DFT results

[GGA-PBEsol] Ni2RhBa2(11-20) surface (#166), t_film = 6.3 Å: density of states within about 0.2 eV of the Fermi level = 1.238 states/eV per atom
[BEEF-vdW] In2Ba3Ge2(010) surface (#71), t_film = 10.1 Å: density of states within about 0.2 eV of the Fermi level = 0.691 states/eV per atom
[r2SCAN+rVV10] Zr4N(110) surface (#64), t_film = 11.1 Å: density of states within about 0.2 eV of the Fermi level = 0.886 states/eV per atom
[r2SCAN+D3(BJ)] VTi3C2N2(010) surface (#12), t_film = 7.5 Å (remark: doubtful: the average over energy may be far from the value at the Fermi level itself, and can even change the other way): density of states within about 0.2 eV of the Fermi level = 0.461 states/eV per atom
[r²SCAN] ScAlGe (P4/nmm), (100) surface, 7.7 Å film: density of states within about 0.2 eV of the Fermi level = 0.567 states/eV per atom
[HSE] Sb3Te2(11-20) surface (#166), t_film = 10.5 Å: density of states within about 0.2 eV of the Fermi level = 0.292 states/eV per atom
[r2SCAN+rVV10] ScNi2B2C (scandium nickel borocarbide) (#139), (100) slab, t_film = 6.7 Å: density of states within about 0.2 eV of the Fermi level = 0.540 states/eV per atom
[r2SCAN+SOC] AuPd4Sc5(110) surface (#123), t_film = 9.2 Å: density of states within about 0.2 eV of the Fermi level = 0.637 states/eV per atom
[SCAN+rVV10] PtMg2SrSi(100) surface (#107), t_film = 11.0 Å: density of states within about 0.2 eV of the Fermi level = 0.537 states/eV per atom
[LDA] Zr2Pt3Si4 (Cmce), (110) surface, 10.1 Å film: density of states within about 0.2 eV of the Fermi level = 0.341 states/eV per atom
[LDA] Rh2O3(II)-type ferric oxide(100) surface (#60), t_film = 6.9 Å: density of states within about 0.2 eV of the Fermi level = 1.122 states/eV per atom, spin polarisation near the Fermi level = -18.54 %, largest spin moment on one atom = 3.233 μB
[GGA-PBEsol] InPd2Sb(001) surface (#14), t_film = 15.4 Å: density of states within about 0.2 eV of the Fermi level = 0.382 states/eV per atom
[rVV10] Ta2PtSe6 (#12): density of states within about 0.2 eV of the Fermi level = 0.163 states/eV per atom
[BEEF-vdW] ordered Hf0.5Ti1.5BiP(11-20) surface (#156), t_film = 7.3 Å: density of states within about 0.2 eV of the Fermi level = 0.713 states/eV per atom
[r²SCAN] WPt2Ni, (100) film, about 10 Å thick ({110} on the underlying tetragonal axes), with Co for the outermost Ni: density of states within about 0.2 eV of the Fermi level = 0.686 states/eV per atom, spin polarisation near the Fermi level = -5.02 %, largest spin moment on one atom = 2.064 μB
[WC] Mo2W4Ta3 (#164): density of states within about 0.2 eV of the Fermi level = 0.469 states/eV per atom
[WC] PtIr5 (#123): density of states within about 0.2 eV of the Fermi level = 1.022 states/eV per atom
[HSE] ZnCuScMg(110) surface (#216), t_film = 6.8 Å: density of states within about 0.2 eV of the Fermi level = 0.465 states/eV per atom
[HSE] Nb2TiSi2(100) surface (#127), t_film = 10.0 Å: density of states within about 0.2 eV of the Fermi level = 0.550 states/eV per atom
[GGA-PBEsol] Ag5Pt4(110) surface (#139), t_film = 12.0 Å: density of states within about 0.2 eV of the Fermi level = 0.684 states/eV per atom
[r2SCAN+SOC] PtIr3(100) surface (#139), t_film = 7.7 Å: density of states within about 0.2 eV of the Fermi level = 1.312 states/eV per atom
[r2SCAN+SOC] IrLaGe2Si(100) surface (#107), t_film = 6.6 Å (remark: doubtful): density of states within about 0.2 eV of the Fermi level = 0.372 states/eV per atom
[HSE] In2PdSc, slab model of the (001) surface, ~11 Å thick, indexed on the ordered crystal's axes, outermost In replaced by Mg: density of states within about 0.2 eV of the Fermi level = 0.530 states/eV per atom
[r²SCAN] SnGaTi4 (#187): density of states within about 0.2 eV of the Fermi level = 0.908 states/eV per atom
[MS-B86bl] Co2SnGe (P21/c), (010) surface, 9.4 Å film: density of states within about 0.2 eV of the Fermi level = 0.665 states/eV per atom
[r2SCAN+SOC] Pd2SrSb(100) surface (#62), t_film = 11.6 Å: density of states within about 0.2 eV of the Fermi level = 0.546 states/eV per atom
[TASK] SrPdSb (I41md): density of states within about 0.2 eV of the Fermi level = 0.371 states/eV per atom
[GGA-PBEsol] Al4Ir5Mo(101) surface (#123), t_film = 8.6 Å: density of states within about 0.2 eV of the Fermi level = 0.480 states/eV per atom
[HSE] In6Cu3Co(11-20) surface (#156), t_film = 4.5 Å (remark: doubtful): density of states within about 0.2 eV of the Fermi level = 0.373 states/eV per atom
[HSE] Ni3Te2Se4(010) surface (#12), t_film = 3.7 Å: density of states within about 0.2 eV of the Fermi level = 0.485 states/eV per atom
[GGA-PBEsol] AlZnPdRh(110) surface (#99), t_film = 6.4 Å: density of states within about 0.2 eV of the Fermi level = 0.389 states/eV per atom
[HSE] MgTaRh2 (I4/mmm), (100) surface, 8.4 Å film: density of states within about 0.2 eV of the Fermi level = 0.667 states/eV per atom